Calculated properties

Task: estimate the HSE06 + SOC result for the interface of Zn0.625Cd0.375S0.125Te0.875 with Cd0.5625Mg0.4375Se (substrate: GaSb(001)).
Answer: electron barrier from Zn0.625Cd0.375S0.125Te0.875 into Cd0.5625Mg0.4375Se -0.317 eV, hole barrier from Zn0.625Cd0.375S0.125Te0.875 into Cd0.5625Mg0.4375Se 1.09 eV, theoretical band gap Eg of Zn0.625Cd0.375S0.125Te0.875 1.40 eV and theoretical band gap Eg of Cd0.5625Mg0.4375Se 2.17 eV

Q: What does r²SCAN+rVV10 with HSE06 band edges give for I41/amd WB(001) on 6H SiC(10-10) (remark: this method failed a lab check: a barrier's change between two metals on one substrate)?
A: The φBn is 1.47 eV and the φBp is 1.45 eV.

Q: What does r²SCAN+rVV10 with HSE06 band edges give for rhombohedral RbErS2(0001) on top of orthorhombic Ba2ZnBi2(110) (remark: 4f levels left out)?
A: The hole barrier from RbErS2 into Ba2ZnBi2 is -2.71 eV and the electron barrier from Ba2ZnBi2 into RbErS2 is 0.420 eV.

Task: estimate the r²SCAN+rVV10 result for Pnnm CrB4(101) on Fm-3m Cu(100).
Answer: W_sep 3.13 J/m², shortest nearest-neighbour distance across the interface 2.08 Å and Φ(CrB4) − Φ(Cu) 0.688 eV

Q: What does r2SCAN give for AlSiCN (P3m1)?
A: The incompressibility is 192 GPa.

Q: What does r²SCAN+rVV10 give for orthorhombic BaSi2O5(100) on a monoclinic Y2SiO5(11-1) substrate?
A: The W_sep is 1.06 J/m², the shortest nearest-neighbour distance across the interface is 2.25 Å and the potential step due to the interface dipole is -1.66 eV.

Task: estimate the r²SCAN+rVV10 result for monoclinic MoO2(010) on a cubic HfO2(111) substrate, fit 2.
Answer: shortest nearest-neighbour distance across the interface 1.80 Å and potential step due to the interface dipole 1.51 eV

Task: estimate the r²SCAN+rVV10 result for trigonal Mg3Sb2(0001) on a cubic MnSe(100) substrate.
Answer: W_sep 0.802 J/m², shortest nearest-neighbour distance across the interface 2.62 Å and potential step due to the interface dipole -0.758 eV

Task: estimate the r²SCAN+rVV10 result for hexagonal TaGe2(10-10) on a tetragonal NbP(103) substrate, fit 2.
Answer: W_sep 2.45 J/m², shortest nearest-neighbour distance across the interface 2.42 Å and Φ(TaGe2) − Φ(NbP) -0.997 eV

Task: estimate the r²SCAN+rVV10 result for cubic CoAl(111) on a hexagonal CdS(10-10) substrate, fit 2.
Answer: shortest nearest-neighbour distance across the interface 2.09 Å and potential step due to the interface dipole -0.128 eV

Task: estimate the r²SCAN+rVV10 result for F-43m GaP(111)B on P-3m1 La2O3(0001).
Answer: W_sep 1.01 J/m², shortest nearest-neighbour distance across the interface 1.82 Å and potential step due to the interface dipole 0.837 eV

Task: estimate the r²SCAN+rVV10 result for Fm-3m TaC(100) on Pca21 ZrO2(100) (remark: this method failed a lab check: work of separation).
Answer: W_sep 2.06 J/m²